GaP (110) surface, otherwise clean, reaction H* → H(g) (desorption of a radical) at a surface Ga atom, an adjacent P free of adsorbates, cell area 1.25 nm² by HSE06-D3(BJ)//r2SCAN+rVV10 (remark: not checked against measurements) => desorption energy 1.42 eV